- IrIn2 (Fddd), -1.5% uniaxial strain along [100]: MACE-MPA-0 (machine-learned potential) strain-induced change in total energy 1.901 meV per atom, uniaxial normal stress (compression negative) -2.016 GPa
- ScY6GaN8 (P3m1), on the lattice of ScIn6GaN8: r²SCAN harmonic average of the effective mass of holes over crystal directions 2.697 m_e, 50th-percentile optical transition energy 6.464 eV
- calcium hexaboride (CaB6) (Pm-3m): RPA@r2SCAN ΔHf -0.43 eV atom⁻¹; vs measured: formation enthalpy = -28.6 kcal/mol (298 K)
- W3MoGe2Si6 (Pm), uniaxial strain ε = +1% along [010]: r²SCAN unit cell dimension a 4.557 Å, length of lattice vector b 4.627 Å, cell length c 7.923 Å, volumetric mass density 9.553 g/cm3, mean nearest-neighbour distance 2.588 Å, smallest first-neighbour distance of molybdenum 2.595 Å
- MnNiZn2 (I4/mmm), under 3 GPa pressure: HISS (remark: doubtful: it relaxed to a cell whose proportions differ from the given one's by over 8%) density of states within about 0.2 eV of the Fermi energy 0.209 states/eV per atom, spin polarization ratio near the Fermi energy 8.28 %, largest on-site spin moment 4.372 μ_B
- Na4UO5 (I4/m), uniaxial strain ε = +2.25% along [001]: PET-OMat-S (machine-learned potential) mean atomic volume 13.7 Å3/atom
- GaAl3PAs3 (P3m1): MS1 calculated smallest valence-to-conduction band gap at the same k-point 1.635 eV
- dimanganese nitride (Mn2N) (P63/mmc): HSE incompressibility 315 GPa
- V6Cr5Ga (Immm): HSE (remark: doubtful: it includes the strain energy of another functional's geometry) ΔHf 0.26 eV atom⁻¹
- Au2CuIn (Fm-3m): r2SCAN-L (remark: doubtful: it includes the strain energy of another functional's geometry) ΔHf -0.06 eV atom⁻¹
- Cd3Zn3S2Se4 (Pm), -0.8% biaxial strain in the (001) plane: Stillinger-Weber (force field) strain-induced change in total energy 1.315 meV per atom, average in-plane stress (tensile positive) -1.090 GPa
- SrCu3InS4 (Ama2): GGA-PBEsol photon energy at which the absorption coefficient reaches 10 μm⁻¹ 1.900 eV, optical reflectivity at a wavelength of 589 nm 30.75 %, index of refraction at 589 nm 3.370, extinction coefficient κ (λ = 589 nm) 0.606, index of refraction at 193 nm 1.970, extinction coefficient κ (λ = 193 nm) 1.735
- V6Pt7 (R-3m): OFR2 (remark: doubtful: it includes the strain energy of another functional's geometry) ΔHf -0.23 eV atom⁻¹
- C6H5IN2 (P-1): rVV10 incompressibility 9 GPa
- Ta3TiC2Ge2 (P3m1): DFT-LDA density of states within about 0.2 eV of the Fermi energy 0.433 states/eV per atom
- C24H15F6O8NS8 (P-1): revM06 calculated smallest valence-to-conduction band gap at the same k-point 1.976 eV